DFT results

According to ωB97M-V/SMD//B3LYP-D4, aqueous silicon–hydrogen bond oxidation in the Si(SiH3)3–H cluster model of Si with HO2⁻ as the oxidant (1 M etchant solution, multistep oxidation mechanism, no additional H₂O modeled explicitly) (remark: this method missed its lab check; with so few waters the separated reactants lie too high, so the etchant seems too reactive) has a Gibbs energy of the reactant complex relative to the separated reactants (25 °C) of 24.6 kJ/mol, a Gibbs energy of the intermediate relative to the separated reactants (adduct, 25 °C) of -8.0 kJ/mol and a Gibbs energy of the product complex relative to the separated reactants (25 °C) of -418.8 kJ/mol. According to harmonic transition-state theory on rev-vdW-DF2, MoO2Cl2(ads) → MoOCl2(ads) + O(ads) on Mo3Si(110) (Si termination, Mo precoverage 17.7 nm⁻²) (1.35 nm² surface supercell) (remark: this method missed its lab check on clean surfaces' barriers; the barrier may be far too high, as the path may not begin at the reactant's lowest pose; may be too fast, as any rise to the separated fragments isn't counted) has a log10 of the reaction probability per collision from the gas (300 °C) of 0.0. At the r²SCAN + a Boltzmann size-effect model level, Ta3B4 (Immm, No. 71) (single-crystalline, (111) top surface, I ∥ [1-10], specularity parameter p = 0 at all surfaces) (remark: not checked against measurements; its bulk resistivity comes from a calculation that missed its lab check) shows a square-wire resistivity at 295 K (5 nm wide) of 24.2 μΩ cm, a square-wire resistivity at 295 K (10 nm wide) of 16.6 μΩ cm and a square-wire resistivity at 295 K (20 nm wide) of 12.6 μΩ cm. According to HSE06, gold on the silicon site (Au_Si) in zinc-blende SiGe (atomically ordered alloy, net magnetization 2 μB/cell (q = +1), 1 μB/cell (q = 0)) (remark: the spin is unsure; a lower electronic state was found; such values missed their lab check) has an emission width at 0 K (electron capture at charge +1) of 0.09 eV. According to r2SCAN, 4H-SiC (P63mc) with Tl on 1.56% of the C sites (7.6×10²⁰ cm⁻³) (periodic array of neutral dopants, site beside 4 Si (hexagonal), at the undoped r2SCAN lattice, a competing form, moved to the site beside 4 Si (quasi-cubic), site symmetry 3m) (remark: not checked against measurements) has an energy relative to the preferred form with site symmetry 3m of 0.15 eV, a mean nearest-neighbor distance of Tl of 2.292 Å, a shortest nearest-neighbor distance of Tl of 2.268 Å, a longest nearest-neighbor distance of Tl of 2.300 Å, a displacement of Tl from the lattice site of 0.06 Å and a magnetic moment per dopant of 0.99 μB. According to HISS, W on Al's site in alpha-Al2O3 (R-3c) (net spin 2 μB at charge -1 and 1 μB at charge -2) (remark: one charge is never the lowest (negative U); a lower state was found; this method missed its lab check) has a transition level above valence band (-1/-2) of 9.01 eV and a transition level below conduction band (-1/-2) of 0.44 eV. According to RPBE//rev-vdW-DF2, Ir(CH2CHCH2)3(ads) → Ir(CH2CHCH2)2(CH2CCH2)(ads) + H(ads) on Ir(111) at a NH precoverage of 3.7 nm⁻² (1.61 nm² surface supercell) (remark: counts from the reactant's rearranged layer; the top may be too high, as its layer is in a higher form than the reactant's; the search may have missed a lower arrangement of the layer; the barrier may be too low, as DFT didn't follow the whole path; it binds differently on the clean surface) has an energy of the transition state less that on the clean surface, both relative to the gas of 1.03 eV. According to r²SCAN ΔSCF on r²SCAN+rVV10 geometries, a surface Ga atom (bonded to 4 O; 0.7 Å below the adsorbate-free surface's top heavy atom) beside reacted H2 (split into H (on Ga) and H (on O)) on bare (010) β-Ga2O3 (adsorption density 0.73 nm⁻²) (remark: its lab check passed, but had no case like this; the surface is metastable, as it has a lower form; its calibration, in a metal, may not carry over; other products may be lower) has a core-level Ga 2p3/2 binding energy (from the vacuum level of the adsorbate-free surface, calibrated to one measured line) of 1124.05 eV. According to r2SCAN, the (01-12) facet of aluminum nitride (AlN) (P63mc, No. 186) (N atom lying 0.28 Å under the outermost atom on one side of a 18.3 Å wurtzite slab, cut with steps in a 6.21 Å × 7.96 Å cell of angle 67°) (remark: may depend on the slab's thickness) has a Bader charge of -2.31 e and a shortest N-Al distance of 1.754 Å. According to r²SCAN+rVV10, the reaction Al(CH3)3(g) + H* → Al(CH3)2* + CH4(g) (exchange with a surface group; the two bonds swap partners) at a surface Si atom on H:3C-SiC(001) (2×1 reconstruction) (surface cell area 1.52 nm²) (remark: not checked against measurements) has an adsorption energy before reaction (negative if bound) of -0.49 eV, a reaction energy (from the separated reactants to the separated products) of -0.57 eV, a reaction energy (from the separated reactants to the adsorbed products, before desorption) of -0.73 eV and a desorption energy of the gaseous product of 0.16 eV. At the r2SCAN level, Ir on B's site in Al7BN8 (Cm) (an ordered alloy) (remark: this charge state isn't settled) shows a distance from the Ir atom to its nearest neighbour, N (charge -1) of 2.15 Å, a displacement of the Ir atom from the lattice site (charge -1) of 0.08 Å, a distance from the Ir atom to its nearest neighbour, N (charge -2) of 2.14 Å and a displacement of the Ir atom from the lattice site (charge -2) of 0.39 Å. At the LAK on r²SCAN geometries level, a Ga atom (neighbours O at 1.86, 1.86 and 1.88 Å; H at 1.56 Å; nearest metal Ga at 3.04 Å; 1.56 Å from the defect) at an O vacancy with one H 2.8 Å away (charge -1; as H on metal; the missing O was bonded to 2 In and 2 Ga; the metals nearest to the vacant site are In at 1.8 Å, Ga at 1.9 Å, In at 2.2 Å, Ga at 2.5 Å and Ga at 3.6 Å) in a-InGaO (In:Ga = 2:1) (remark: such values missed their lab check; a learned potential made the glass; metals trap two of the electrons, and in HSE06 such forms are almost never as stable as charge +1; includes a lasting rearrangement of the glass) shows a quadrupole coupling C_Q of ⁷¹Ga of -10.5 MHz and a field-gradient asymmetry η of 0.79. At the r²SCAN+rVV10 level, the reaction Si-O + NH3 → Si-NH2 + H-O of one molecule with one Si-O bond in non-crystalline Zn2SiO4 (single site picked for low TS energy, d(Si–O) = 1.6 Å, attacked Si coordination 4 O, leaving O coordination 1 Si + 1 Zn, ∠Si–O–Zn = 109°) (remark: a learned potential made the glass; other bonds change too; includes a lasting rearrangement of the glass) shows a zero-point correction to the energy of the molecule beside the bond before it reacts (relative to the free gas and the empty glass) of 0.16 eV and a zero-point correction to the reaction energy (from the free gas and the empty glass) of 0.13 eV. According to PBEsol ΔSCF on r²SCAN+rVV10 geometries, an S atom (in CH3S; bonded to C, and to 2 Hf of the surface; accepting an H bond from O) of reacted MeSH (split into CH3S (on Hf) and H (on O)) on HfO2(-111) (monoclinic, clean surface) (adsorption density 0.76 nm⁻²) (remark: its lab check passed, but had no case like this; other products may be lower) has a core-level S 2p3/2 binding energy (from the vacuum level of the adsorbate-free surface, calibrated to one measured line) of 166.92 eV. According to r²SCAN with HSE06 band edges, phosphorus on the oxygen site (P_O) in cassiterite (stannic oxide) (chemical potentials referenced to the elemental phases) (remark: an unsure finite-size correction; not checked against measurements) has a formation energy with Fermi level in mid gap of 2.15 eV and a most stable charge with Fermi level in mid gap of 5 e. At the rev-vdW-DF2 level, the reaction Hf(CH3O)(MeCp)2(NH2)* → Hf(CH3O)(MeCp)2(NH)* + H* on Hf/N-terminated HfN(100) (remark: this method missed its lab check) shows an activation barrier from the adsorbed reactant of 1.29 eV.